DFT results

| Crystal | Symmetry | Theory | Remark | Highest zone-center phonon [cm-1] |
|---|---|---|---|---|
| YLuV$_{2}$Se$_{8}$ | I$\bar{4}$ | PBEsol | without LO-TO splitting | 341 |
| ScIn4N5 | I4/m | PET-MAD-S 1.6 (machine-learned potential) | without LO-TO splitting | 510 |
| HgCdZn2Te4 | P-4m2 | r2SCAN | without LO-TO splitting | 184 |
| Ge$_{3}$H$_{12}$GaN | R3m | PET-MAD-S 1.6+D3(BJ) (machine-learned potential) | without LO-TO splitting | 2160 |
| Ba2CuAuO4 | P4/mmm | HSE06 | without LO-TO splitting | 614 |
| YCuP | P$\bar{6}$2m | PBEsol | without LO-TO splitting | 346 |
| PtNi$_{2}$Al$_{3}$ | P4/mmm | LDA | without LO-TO splitting | 369 |
| CoCuAg$_{8}$ | Cmmm | r2SCAN | not the ground state; without LO-TO splitting | 201 |